DFT results

compound & space group & case & method & remark & surface energy per unit area [J/m²] \\
\hline
NbIrSi(111) slab & F$\bar{4}$3m & - & r²SCAN & may be polar & 2.2 \\
RbK2Pt8 & P63/mmc & (10-10) surface & r²SCAN & - & 1.0 \\
Mn$_{2}$RuIr$_{3}$(103) slab & P4/mmm & - & r²SCAN & - & 2.4 \\
PtGe$_{3}$O$_{8}$(110) slab & P$\bar{4}$2$_{1}$m & - & r²SCAN & - & 1.3 \\
α-hexacelsian (barium aluminosilicate) & - & (01$\bar{1}$1)-oriented surface & r²SCAN & - & 0.9 \\
LiCuSc$_{2}$Se$_{4}$(10$\bar{1}$) slab & P2$_{1}$/m & - & r²SCAN & - & 0.4 \\
TaCd$_{6}$Al$_{2}$(001) slab & I4/mmm & - & r²SCAN & - & 0.5 \\
AgBa$_{3}$N(211) & Pm$\bar{3}$m & - & PBEsol & perhaps lowered by a distortion & 0.3 \\
Mg$_{4}$Rh$_{6}$PtAs$_{6}$(211) slab & Im$\bar{3}$m & - & r²SCAN & - & 1.1 \\
BaCaNi3Ge2 & Pmma & (001) surface, no spin & r²SCAN & - & 0.8 \\
Sc4Hf3ZrFe16 & R3m & (12-32) surface & r²SCAN & - & 2.4 \\
Mg$_{2}$Hf$_{3}$Se$_{8}$(100) slab & P2$_{1}$3 & - & r²SCAN+rVV10 & - & 0.5 \\
ZrAs$_{2}$ (zirconium diarsenide) & Pnma & (001)-oriented surface & r²SCAN & - & 1.1 \\
TlInSe2 & R-3m & (0001) surface & r²SCAN+rVV10 & may be polar & 0.6 \\
PdThSe$_{2}$(111) slab & P2$_{1}$/c & - & r²SCAN & - & 0.7 \\
ZnPSe$_{2}$S(021) slab & C2/m & - & r²SCAN & perhaps lowered by a distortion & 0.1 \\